DFT results

the intermediate in the aqueous cleavage of the Si-N bond of Si(CH3)(OH)2-NHSiH3 (a cluster model of SiCN) by HF2⁻, 3 further explicit waters, etchant at 1 mol/L, associative path; at this point: adduct by ωB97M-V/SMD//B3LYP-D4 => Wiberg bond index (WBI) for the Si-N bond to the departing group 0.30, net atomic charge of the silicon centre from intrinsic atomic orbitals 1.81 e, intrinsic atomic orbital (IAO) charge of the departing nitrogen -0.96 e, Wiberg bond index of the newly formed Si–F bond 0.52
intermediate in the aqueous cleavage of the Si-N bond of Si(OH)3-N(CH3)2 (a cluster model of SiCN) by acid hydrolysis with H3O⁺, 3 further explicit waters, etchant at 1 mol/L, associative path; at this point: adduct by ωB97M-V/SMD//B3LYP-D4 => Wiberg bond index (WBI) for the Si-N bond to the departing group 0.44, net atomic charge of the silicon centre from intrinsic atomic orbitals 1.85 e, intrinsic atomic orbital (IAO) charge of the departing nitrogen -0.48 e
the first intermediate in the aqueous cleavage of the Si-N bond of Si(OH)3-N(SiH3)2 (a cluster model of silicon nitride) by water (helped by H2SO4), 3 further explicit waters, etchant at 1 mol/L, its parts already together, associative path; at this point: adduct by ωB97M-V/SMD//B3LYP-D4 => Wiberg bond index (WBI) for the Si-N bond to the departing group 0.42, net atomic charge of the silicon centre from intrinsic atomic orbitals 1.85 e, intrinsic atomic orbital (IAO) charge of the departing nitrogen -1.09 e
the fourth transition state in the aqueous cleavage of the Si-N bond of SiF3-NH2 (a cluster model of silicon nitride) by water, 3 further explicit waters, in pure water, associative path; at this point: Si-N breaks by ωB97M-V/SMD//B3LYP-D4 => Wiberg bond index (WBI) for the Si-N bond to the departing group 0.09, net atomic charge of the silicon centre from intrinsic atomic orbitals 2.09 e, intrinsic atomic orbital (IAO) charge of the departing nitrogen -0.85 e
first saddle point along the Si–N bond-breaking path for Si(OH)3-N(CH3)2 (SiCN cluster model) + HF + H3O⁺ in water, 3 further explicit waters, etchant at 1 mol/L, its parts already together, associative path; at this point: Si-F forms and H transfer by ωB97M-V/SMD//B3LYP-D4 => Wiberg bond index (WBI) for the Si-N bond to the departing group 0.49, net atomic charge of the silicon centre from intrinsic atomic orbitals 1.89 e, intrinsic atomic orbital (IAO) charge of the departing nitrogen -0.49 e, Wiberg index of the developing Si···F bond 0.17
initial intermediate in the rupture of the Si-N bond of Si(OH)3-NHSiH3, a molecular model of silicon nitride, by the HF2⁻ anion in water, 3 further explicit waters, etchant at 1 mol/L, associative path; at this point: adduct by ωB97M-V/SMD//B3LYP-D4 => Wiberg bond index (WBI) for the Si-N bond to the departing group 0.70, net atomic charge of the silicon centre from intrinsic atomic orbitals 1.86 e, intrinsic atomic orbital (IAO) charge of the departing nitrogen -1.18 e, Wiberg bond index of the newly formed Si–F bond 0.45
the intermediate in the aqueous cleavage of the Si-N bond of SiH3-NHSiH3 (a cluster model of hydrogen-rich nitride or polysilazane) by HF with H3O⁺, 3 further explicit waters, etchant at 1 mol/L, its parts already together, associative path; at this point: adduct by ωB97M-V/SMD//B3LYP-D4 => Wiberg bond index (WBI) for the Si-N bond to the departing group 0.36, net atomic charge of the silicon centre from intrinsic atomic orbitals 1.02 e, intrinsic atomic orbital (IAO) charge of the departing nitrogen -0.94 e, Wiberg bond index of the newly formed Si–F bond 0.45
second intermediate in the aqueous cleavage of the Si-N bond of SiF3-NH2 (a cluster model of silicon nitride) by acid hydrolysis with H3O⁺, 3 further explicit waters, etchant at 1 mol/L, associative path; at this point: adduct by ωB97M-V/SMD//B3LYP-D4 => Wiberg bond index (WBI) for the Si-N bond to the departing group 0.50, net atomic charge of the silicon centre from intrinsic atomic orbitals 2.06 e, intrinsic atomic orbital (IAO) charge of the departing nitrogen -0.77 e, Wiberg bond index of the newly formed Si–O bond 0.54
second transition structure in the reaction where H3PO4 cleaves the Si–N bond of Si(NHSiH3)(NH2)2–NH2 (a molecular model of silicon nitride) in water, 3 further explicit waters, etchant at 1 mol/L, associative path; at this point: 2 H transfers by ωB97M-V/SMD//B3LYP-D4 => Wiberg bond index (WBI) for the Si-N bond to the departing group 0.45, net atomic charge of the silicon centre from intrinsic atomic orbitals 1.72 e, intrinsic atomic orbital (IAO) charge of the departing nitrogen -0.77 e
the first intermediate in the aqueous cleavage of the Si-N bond of Si(NH2)F2-NH2 (a cluster model of silicon nitride) by water, 3 further explicit waters, in pure water, associative path; at this point: adduct by ωB97M-V/SMD//B3LYP-D4 => Wiberg bond index (WBI) for the Si-N bond to the departing group 0.78, net atomic charge of the silicon centre from intrinsic atomic orbitals 1.90 e, intrinsic atomic orbital (IAO) charge of the departing nitrogen -1.02 e, Wiberg bond index of the newly formed Si–O bond 0.34
TS2 for Si–N cleavage in Si(NH2)3-NHBH2 (SiBN cluster model) by HF + H3O⁺ in water, 3 further explicit waters, etchant at 1 mol/L, its parts already together, associative path; at this point: H transfer by ωB97M-V/SMD//B3LYP-D4 => Wiberg bond index (WBI) for the Si-N bond to the departing group 0.70, net atomic charge of the silicon centre from intrinsic atomic orbitals 1.75 e, intrinsic atomic orbital (IAO) charge of the departing nitrogen -0.95 e
second TS of Si-N bond scission by the HF2⁻ ion in aqueous solution (Si(NH2)3-NH2 cluster model of silicon nitride), 3 further explicit waters, etchant at 1 mol/L, associative path; at this point: Si-N breaks by ωB97M-V/SMD//B3LYP-D4 => Wiberg bond index (WBI) for the Si-N bond to the departing group 0.18, net atomic charge of the silicon centre from intrinsic atomic orbitals 1.80 e, intrinsic atomic orbital (IAO) charge of the departing nitrogen -0.81 e
first transition state in the aqueous cleavage of the Si-N bond of Si(OH)3-NHSi(OH)3 (a cluster model of silicon nitride) by water, 3 further explicit waters, in pure water, associative path; at this point: Si-O forms by ωB97M-V/SMD//B3LYP-D4 => Wiberg bond index (WBI) for the Si-N bond to the departing group 0.54, net atomic charge of the silicon centre from intrinsic atomic orbitals 1.88 e, intrinsic atomic orbital (IAO) charge of the departing nitrogen -0.97 e, Wiberg index of the developing Si···O bond 0.18
second intermediate in the aqueous cleavage of the Si-N bond of Si(NH2)(OH)2-N(SiH3)2 (a cluster model of silicon nitride) by acid hydrolysis with H3O⁺, 3 further explicit waters, etchant at 1 mol/L, associative path; at this point: adduct by ωB97M-V/SMD//B3LYP-D4 => Wiberg bond index (WBI) for the Si-N bond to the departing group 0.67, net atomic charge of the silicon centre from intrinsic atomic orbitals 1.82 e, intrinsic atomic orbital (IAO) charge of the departing nitrogen -1.35 e
the second transition state in the aqueous cleavage of the Si-N bond of Si(OH)3-N(SiH3)2 (a cluster model of silicon nitride) by water (helped by HF), 3 further explicit waters, etchant at 1 mol/L, associative path; at this point: Si-N breaks and H transfer by ωB97M-V/SMD//B3LYP-D4 => Wiberg bond index (WBI) for the Si-N bond to the departing group 0.22, net atomic charge of the silicon centre from intrinsic atomic orbitals 1.88 e, intrinsic atomic orbital (IAO) charge of the departing nitrogen -1.13 e
the first transition state in the aqueous cleavage of the Si-N bond of Si(NH2)2(OH)-NHSiH3 (a cluster model of silicon nitride) by NH3, 3 further explicit waters, etchant at 1 mol/L, associative path; at this point: Si-N forms by ωB97M-V/SMD//B3LYP-D4 => Wiberg bond index (WBI) for the Si-N bond to the departing group 0.77, net atomic charge of the silicon centre from intrinsic atomic orbitals 1.77 e, intrinsic atomic orbital (IAO) charge of the departing nitrogen -1.19 e, Wiberg index of the developing Si···N bond 0.14
the first intermediate in the aqueous cleavage of the Si-N bond of Si(NH2)2(OH)-NH2 (a cluster model of silicon nitride) by H3PO4, 3 further explicit waters, etchant at 1 mol/L, associative path; at this point: adduct by ωB97M-V/SMD//B3LYP-D4 => Wiberg bond index (WBI) for the Si-N bond to the departing group 0.79, net atomic charge of the silicon centre from intrinsic atomic orbitals 1.80 e, intrinsic atomic orbital (IAO) charge of the departing nitrogen -1.02 e
the sixth transition state in the aqueous cleavage of the Si-N bond of Si(NHSiH3)(NH2)2-NHSiH3 (a cluster model of silicon nitride) by water (helped by H3PO4), 3 further explicit waters, etchant at 1 mol/L, associative path; at this point: Si-N breaks by ωB97M-V/SMD//B3LYP-D4 => Wiberg bond index (WBI) for the Si-N bond to the departing group 0.18, net atomic charge of the silicon centre from intrinsic atomic orbitals 1.78 e, intrinsic atomic orbital (IAO) charge of the departing nitrogen -0.98 e
first intermediate in the aqueous cleavage of the Si-N bond of Si(NH2)3-NH2 (a cluster model of silicon nitride) by HF2⁻ with NH4⁺, 3 further explicit waters, etchant at 1 mol/L, its parts already together, associative path; at this point: adduct by ωB97M-V/SMD//B3LYP-D4 => Wiberg bond index (WBI) for the Si-N bond to the departing group 0.74, net atomic charge of the silicon centre from intrinsic atomic orbitals 1.77 e, intrinsic atomic orbital (IAO) charge of the departing nitrogen -1.01 e, Wiberg bond index of the newly formed Si–F bond 0.48
fifth transition state in the aqueous cleavage of the Si-N bond of Si(NH2)F2-N(SiH3)2 (a cluster model of silicon nitride) by HF2⁻, 3 further explicit waters, etchant at 1 mol/L, associative path; at this point: 2 H transfers by ωB97M-V/SMD//B3LYP-D4 => Wiberg bond index (WBI) for the Si-N bond to the departing group 0.52, net atomic charge of the silicon centre from intrinsic atomic orbitals 1.89 e, intrinsic atomic orbital (IAO) charge of the departing nitrogen -1.22 e
second intermediate species in Si–N bond rupture via H3PO4 attack on Si(NH2)3-N(SiH3)2 (a molecular model of silicon nitride) in water, 3 further explicit waters, etchant at 1 mol/L, associative path; at this point: adduct by ωB97M-V/SMD//B3LYP-D4 => Wiberg bond index (WBI) for the Si-N bond to the departing group 0.70, net atomic charge of the silicon centre from intrinsic atomic orbitals 1.73 e, intrinsic atomic orbital (IAO) charge of the departing nitrogen -1.33 e, Wiberg bond index of the newly formed Si–O bond 0.67
the second intermediate in the aqueous cleavage of the Si-N bond of Si(NH2)2-NH in the ring Si(NH2)2NH(SiH2NH)2 (a cluster model of silicon nitride) by water (helped by H3PO4), 3 further explicit waters, etchant at 1 mol/L, associative path; at this point: adduct by ωB97M-V/SMD//B3LYP-D4 => Wiberg bond index (WBI) for the Si-N bond to the departing group 0.71, net atomic charge of the silicon centre from intrinsic atomic orbitals 1.74 e, intrinsic atomic orbital (IAO) charge of the departing nitrogen -1.18 e, Wiberg bond index of the newly formed Si–O bond 0.75
Si(NHSiH3)2(OH)-NHSiH3 cluster model of silicon nitride at the third transition state of Si–N cleavage by H2SO4(aq), 3 further explicit waters, etchant at 1 mol/L, its parts already together, associative path; at this point: Si-N breaks by ωB97M-V/SMD//B3LYP-D4 => Wiberg bond index (WBI) for the Si-N bond to the departing group 0.14, net atomic charge of the silicon centre from intrinsic atomic orbitals 1.82 e, intrinsic atomic orbital (IAO) charge of the departing nitrogen -0.98 e
first transition state in the aqueous cleavage of the Si-N bond of Si(OH)3-NH2 (a cluster model of silicon nitride) by F⁻, 2 further explicit waters, etchant at 1 mol/L, associative path; at this point: Si-F forms by ωB97M-V/SMD//B3LYP-D4 => Wiberg bond index (WBI) for the Si-N bond to the departing group 0.74, net atomic charge of the silicon centre from intrinsic atomic orbitals 1.88 e, intrinsic atomic orbital (IAO) charge of the departing nitrogen -1.02 e, Wiberg index of the developing Si···F bond 0.17
first intermediate in the aqueous cleavage of the Si-N bond of Si(OH)3-NH2 (a cluster model of silicon nitride) by water (helped by NH4⁺), 3 further explicit waters, etchant at 1 mol/L, associative path; at this point: adduct by ωB97M-V/SMD//B3LYP-D4 => Wiberg bond index (WBI) for the Si-N bond to the departing group 0.45, net atomic charge of the silicon centre from intrinsic atomic orbitals 1.87 e, intrinsic atomic orbital (IAO) charge of the departing nitrogen -0.77 e
the second intermediate in the aqueous cleavage of the Si-N bond of SiH2(NH2)-NHSiH3 (a cluster model of hydrogen-rich nitride or polysilazane) by water, 3 further explicit waters, in pure water, associative path; at this point: adduct by ωB97M-V/SMD//B3LYP-D4 => Wiberg bond index (WBI) for the Si-N bond to the departing group 0.43, net atomic charge of the silicon centre from intrinsic atomic orbitals 1.28 e, intrinsic atomic orbital (IAO) charge of the departing nitrogen -0.95 e, Wiberg bond index of the newly formed Si–O bond 0.81
Si(NH2)3-NHSiF3 (solvent: water), before the bond indicated by the dash is attacked by ωB97M-V/SMD//B3LYP-D4 => Wiberg bond index (WBI) for the Si-N bond to the departing group 0.67, net atomic charge of the silicon centre from intrinsic atomic orbitals 1.75 e, intrinsic atomic orbital (IAO) charge of the departing nitrogen -1.23 e, HOMO energy level (E_HOMO) -9.478 eV, LUMO energy level (E_LUMO, potentially a diffuse state) 0.656 eV
the second transition state in the aqueous cleavage of the Si-N bond of Si(NH2)2F-NHSiH3 (a cluster model of silicon nitride) by F⁻, 6 further explicit waters, etchant at 1 mol/L, associative path; at this point: 2 H transfers by ωB97M-V/SMD//B3LYP-D4 => Wiberg bond index (WBI) for the Si-N bond to the departing group 0.69, net atomic charge of the silicon centre from intrinsic atomic orbitals 1.78 e, intrinsic atomic orbital (IAO) charge of the departing nitrogen -1.16 e
first intermediate in the aqueous cleavage of the Si-N bond of Si(NH2)2(OH)-NHSiH3 (a cluster model of silicon nitride) by H2O2 (keeping its O-O bond), 3 further explicit waters, etchant at 1 mol/L, associative path; at this point: adduct by ωB97M-V/SMD//B3LYP-D4 => Wiberg bond index (WBI) for the Si-N bond to the departing group 0.76, net atomic charge of the silicon centre from intrinsic atomic orbitals 1.75 e, intrinsic atomic orbital (IAO) charge of the departing nitrogen -1.18 e
second transition state in the aqueous cleavage of the Si-N bond of Si(NH2)3-NHCH3 (a cluster model of SiCN) by acid hydrolysis with H3O⁺, 3 further explicit waters, etchant at 1 mol/L, associative path; at this point: 3 H transfers by ωB97M-V/SMD//B3LYP-D4 => Wiberg bond index (WBI) for the Si-N bond to the departing group 0.39, net atomic charge of the silicon centre from intrinsic atomic orbitals 1.72 e, intrinsic atomic orbital (IAO) charge of the departing nitrogen -0.62 e
transition state 2 of the Si(NH2)3-NHSi(CH3)3 + HF2⁻ reaction in aqueous solution (Si–N scission, cluster model of SiCN), 3 further explicit waters, etchant at 1 mol/L, associative path; at this point: H transfer by ωB97M-V/SMD//B3LYP-D4 => Wiberg bond index (WBI) for the Si-N bond to the departing group 0.59, net atomic charge of the silicon centre from intrinsic atomic orbitals 1.75 e, intrinsic atomic orbital (IAO) charge of the departing nitrogen -1.04 e
fifth intermediate in the aqueous cleavage of the Si-N bond of Si(NH2)3-N(SiH3)2 (a cluster model of silicon nitride) by H3PO4 with H3O⁺, 3 further explicit waters, etchant at 1 mol/L, its parts already together, associative path; at this point: adduct by ωB97M-V/SMD//B3LYP-D4 => Wiberg bond index (WBI) for the Si-N bond to the departing group 0.46, net atomic charge of the silicon centre from intrinsic atomic orbitals 1.72 e, intrinsic atomic orbital (IAO) charge of the departing nitrogen -1.09 e